First-principles data

| Compound | Space group | System | Theory | Remark | Result |
|---|---|---|---|---|---|
| tungsten mononitride (WN) | #221 | He bound to the W vacancy, He adjacent to 4 N | r²SCAN+rVV10 on rescaled r²SCAN geometries | not checked against measurements | Eb of interstitial He to the vacancy (no ZPE, Eb > 0 for attraction) 0.23 eV; zero-point-corrected vacancy binding energy E_bind of interstitial He (ZPE from r2SCAN, positive when binding is favorable) 0.26 eV |
| titanium monocarbide (TiC) | #225 | He bound to the C vacancy, He coordination: 6 Ti + 12 C | r²SCAN+rVV10 on rescaled r²SCAN geometries | not checked against measurements | Eb of interstitial He to the vacancy (no ZPE, Eb > 0 for attraction) 3.09 eV; zero-point-corrected vacancy binding energy E_bind of interstitial He (ZPE from r2SCAN, positive when binding is favorable) 3.11 eV |
| trimolybdenum silicide (Mo3Si) | #223 | He bound to the Mo vacancy, He coordination: 2 Mo + 4 Si | r²SCAN | not checked against measurements | Eb of interstitial He to the vacancy (no ZPE, Eb > 0 for attraction) 4.19 eV; binding energy Eb between the vacancy and the He interstitial (zero-point vibrations included, positive if binding is favourable) 4.20 eV |
| titanium disilicide (TiSi2) | #63 | He bound to the Ti vacancy, He adjacent to 10 Si | RPBE on rescaled r²SCAN geometries | not checked against measurements | Eb of interstitial He to the vacancy (no ZPE, Eb > 0 for attraction) 2.72 eV; zero-point-corrected vacancy binding energy E_bind of interstitial He (ZPE from r2SCAN, positive when binding is favorable) 2.75 eV |